DFT results

Q: What does r²SCAN with semicore states give for an O atom (bonded to 2 Ga and 1 Zn at 1.78 to 2.01 Å) in gallium zinc oxide (amorphous, 5 Ga per 1 Zn) (undefected host, quenched structure no. 4) (remark: such values missed their lab check; a learned potential made the glass)?
A: The ¹⁷O QCC (C_Q) is 4.40 MHz.

Task: estimate the r²SCAN result for an O atom (bonded to 2 In and 1 Zn; 3.11 Å from the defect) at an O vacancy holding one H (charge +1; as H on metal; the missing O was bonded to 1 In and 2 Zn; nearest metals Zn at 1.8 Å, In at 2.0 Å, Zn at 2.6 Å, Zn at 3.4 Å and Zn at 3.4 Å) in amorphous multicomponent oxide with In, Ga and Zn cations in a mole ratio of 2:1:3 (remark: such values missed their lab check; a learned potential made the glass).
Answer: ¹⁷O QCC (C_Q) 5.76 MHz and EFG asymmetry parameter η 0.41

Q: What does r²SCAN give for an O atom (bonded to 4 Zn; 1.69 Å from the defect) at an O vacancy (charge +2; the missing O was bonded to 1 In and 3 Zn; nearest metals Zn at 1.7 Å, Zn at 1.9 Å, Zn at 2.5 Å, In at 2.7 Å and Zn at 3.3 Å) in indium zinc oxide (amorphous, 1 In per 5 Zn) (remark: such values missed their lab check; a learned potential made the glass; includes a lasting rearrangement of the glass)?
A: The ¹⁷O QCC (C_Q) is -2.98 MHz and the EFG asymmetry parameter η is 0.49.

Task: estimate the r²SCAN result for an O atom (bonded to 4 In; 3.80 Å from the defect) at an O vacancy with one H 2.0 Å away (charge -1; as H on metal; the missing O was bonded to 1 In, 1 Ga and 1 Zn; the metals nearest to the vacant site are Zn at 1.6 Å, Ga at 1.7 Å, In at 2.3 Å, Zn at 3.4 Å and In at 3.4 Å) in amorphous multicomponent oxide with In, Ga and Zn cations in a mole ratio of 5:1:6 (remark: such values missed their lab check; a learned potential made the glass; it may ionize in a larger cell; metals trap two of the electrons, and in HSE06 such forms are almost never as stable as charge +1).
Answer: ¹⁷O QCC (C_Q) 1.99 MHz and EFG asymmetry parameter η 0.54

Task: estimate the LAK on r²SCAN geometries result for an O atom (bonded to 2 Ga and 1 Zn; 3.24 Å from the defect) at an O vacancy with one H 3.5 Å away (charge -1; as H on metal; the missing O was bonded to 1 In and 2 Ga; the metals nearest to the vacant site are In at 1.5 Å, Ga at 1.7 Å, In at 2.6 Å, Ga at 2.9 Å and Ga at 3.2 Å) in amorphous In-Ga-Zn oxide (In:Ga:Zn = 1:2:1) (remark: such values missed their lab check; a learned potential made the glass; metals trap two of the electrons, and in HSE06 such forms are almost never as stable as charge +1).
Answer: ¹⁷O QCC (C_Q) 3.63 MHz

Q: What does LAK on r²SCAN geometries give for an O atom (bonded to 3 Ga at 1.85 to 1.90 Å) in indium gallium oxide (amorphous, 1 In per 5 Ga) (undefected host, quenched structure no. 5) (remark: such values missed their lab check; a learned potential made the glass)?
A: The ¹⁷O QCC (C_Q) is 3.73 MHz.

Q: What does r²SCAN give for an O atom (bonded to 4 In; 2.64 Å from the defect) at interstitial H (charge -1; as H on metal; nearest metals In at 1.8 Å, In at 1.9 Å, In at 3.0 Å, In at 3.1 Å and In at 3.1 Å) in indium gallium oxide (amorphous, 3 In per 1 Ga) (remark: such values missed their lab check; a learned potential made the glass; usually not the lowest form at this charge)?
A: The ¹⁷O QCC (C_Q) is -2.43 MHz and the EFG asymmetry parameter η is 0.50.

Q: What does r²SCAN with semicore states give for an O atom (bonded to 3 In and 1 Ga at 1.87 to 2.39 Å) in indium gallium oxide (amorphous, 2 In per 1 Ga) (undefected host, quenched structure no. 5) (remark: such values missed their lab check; a learned potential made the glass)?
A: The ¹⁷O QCC (C_Q) is 2.17 MHz.

Task: estimate the r²SCAN result for an O atom (bonded to 3 In and 1 Ga; 2.81 Å from the defect) at an O vacancy (charge 0; the missing O was bonded to 2 In, 1 Ga and 1 Zn; nearest metals Zn at 1.5 Å, Ga at 1.6 Å, In at 2.7 Å, In at 2.7 Å and Zn at 3.2 Å) in amorphous In-Ga-Zn oxide (In:Ga:Zn = 2:1:2) (remark: such values missed their lab check; a learned potential made the glass).
Answer: ¹⁷O QCC (C_Q) -1.16 MHz and EFG asymmetry parameter η 0.68

Task: estimate the r²SCAN result for an O atom (bonded to 1 In, 1 Ga and 1 Zn; 2.04 Å from the defect) at interstitial H (charge +1; as a hydroxyl; nearest metals In at 2.5 Å, In at 2.6 Å, In at 2.8 Å, In at 2.9 Å and Ga at 3.1 Å) in amorphous multicomponent oxide with In, Ga and Zn cations in a mole ratio of 2:3:1 (remark: such values missed their lab check; a learned potential made the glass).
Answer: ¹⁷O QCC (C_Q) 2.92 MHz and EFG asymmetry parameter η 0.47

Task: estimate the r²SCAN result for an O atom (bonded to 3 In; 3.45 Å from the defect) at an O vacancy (charge +2; the missing O was bonded to 3 In; nearest metals In at 2.4 Å, In at 2.5 Å, Zn at 2.8 Å, In at 3.2 Å and In at 3.4 Å) in indium zinc oxide (amorphous, 2 In per 1 Zn) (remark: such values missed their lab check; a learned potential made the glass).
Answer: ¹⁷O QCC (C_Q) 4.83 MHz and EFG asymmetry parameter η 0.46

Task: estimate the HSE06 on r²SCAN geometries result for an O atom (bonded to 3 Ga; 2.54 Å from the defect) at an O vacancy holding one H (charge +1; as H on metal; the missing O was bonded to 2 Ga and 1 Zn; nearest metals Ga at 1.9 Å, Zn at 2.0 Å, Ga at 2.5 Å, Ga at 2.5 Å and Zn at 3.5 Å) in gallium zinc oxide (amorphous, 2 Ga per 1 Zn) (remark: such values missed their lab check; a learned potential made the glass; includes a lasting rearrangement of the glass).
Answer: ¹⁷O QCC (C_Q) 5.88 MHz

Q: What does HSE06 on r²SCAN geometries give for an O atom (bonded to 1 In and 2 Ga; 2.85 Å from the defect) at an O vacancy holding one H (charge +1; as H on metal; the missing O was bonded to 3 Ga; nearest metals Ga at 1.8 Å, Ga at 1.8 Å, Ga at 3.3 Å, Ga at 3.4 Å and Ga at 3.4 Å) in amorphous In-Ga-Zn oxide (In:Ga:Zn = 1:3:2) (remark: such values missed their lab check; a learned potential made the glass)?
A: The ¹⁷O QCC (C_Q) is 4.96 MHz.

Task: estimate the HSE06 on r²SCAN geometries result for an O atom (bonded to 3 In; 2.83 Å from the defect) at an O vacancy (charge +2; the missing O was bonded to 2 In and 1 Ga; nearest metals In at 2.5 Å, Ga at 2.6 Å, In at 2.6 Å, In at 3.2 Å and In at 3.5 Å) in amorphous multicomponent oxide with In, Ga and Zn cations in a mole ratio of 4:1:1 (remark: such values missed their lab check; a learned potential made the glass).
Answer: ¹⁷O QCC (C_Q) 5.08 MHz

Q: What does r²SCAN with semicore states give for an O atom (bonded to 3 In at 2.07 to 2.19 Å) in amorphous In-Ga-Zn oxide (In:Ga:Zn = 5:1:3) (defect-free, quenched sample 6) (remark: such values missed their lab check; a learned potential made the glass)?
A: The ¹⁷O QCC (C_Q) is 3.60 MHz.

Task: estimate the r²SCAN result for an O atom (bonded to 2 In, 1 Ga and 1 Zn; 3.79 Å from the defect) at interstitial H (charge +1; as a hydroxyl; nearest metals In at 2.5 Å, In at 2.6 Å, Ga at 2.9 Å, In at 3.2 Å and In at 3.5 Å) in amorphous InGaZnO4 of low density (5.53 g/cm³) (remark: such values missed their lab check; a learned potential made the glass).
Answer: ¹⁷O QCC (C_Q) 1.96 MHz and EFG asymmetry parameter η 0.84